Within PBEsol, TiN: the TiN(001) surface with 1 O, 1 Si, 2 Ti and 2 H added, and 1 N removed, structure ac3f00 is found to have a ΔE vs. initial structure of -2.52 eV. Si: silicon with 1 B and 1 Sb added, and 4 Si removed, structure 1e22b5 was studied in PBEsol, where its ΔE vs. initial structure equals -1.46 eV. Within PBEsol, Ru: the Ru(0001) surface with 3 N and 2 H added, structure 9309a4 is found to have a ΔE vs. initial structure of -0.20 eV. Within PBEsol, MgO: MgO with 1 C and 2 O added, and 2 Mg removed, in charge state −2, structure 5ca719 is found to have a ΔE vs. initial structure of -0.77 eV. HfO2: the (−111) surface of monoclinic HfO2 with 1 Cl, 1 O and 3 H added, structure a505e9 was studied in PBEsol, where its ΔE vs. initial structure equals 0.17 eV. Within PBEsol, SiC: 4H-SiC with 3 N added and 1 C removed, structure 4e7b4e is found to have a ΔE vs. initial structure of -0.26 eV. Within PBEsol, InP: InP with 3 P removed, in charge state +1, structure 24fde1 is found to have a ΔE vs. initial structure of 0.52 eV. Within r²SCAN, AlN: AlN with 1 C, 1 Sc and 3 H added, and 1 Al removed, structure 2a212d is found to have a ΔE vs. initial structure of -0.63 eV. Within PBEsol, ZrO2: monoclinic ZrO2 with 2 C and 1 Y added, and 1 Zr removed, in charge state −1, structure 134a9f is found to have a ΔE vs. initial structure of -0.54 eV. Within PBEsol, GaN: GaN with 3 N removed, in charge state +2, structure 69440c is found to have a ΔE vs. initial structure of -0.37 eV. Within PBEsol, Al2O3: α-Al2O3 with 1 Mg and 2 H added, and 1 Al removed, in charge state +1, structure 8a6fd6 is found to have a ΔE vs. initial structure of -0.54 eV. SiO2: α-quartz with 3 O added, in charge state −2, structure af7c7e was studied in PBEsol, where its ΔE vs. initial structure equals -0.01 eV. Within r²SCAN, Cu: the Cu(111) surface with 2 Cu and 1 Si added, structure dcd416 is found to have a ΔE vs. initial structure of -0.40 eV. BN: monolayer hexagonal BN with 2 C and 1 Si added, and 1 B and 1 N removed, structure 146187 was studied in PBEsol, where its ΔE vs. initial structure equals -3.03 eV.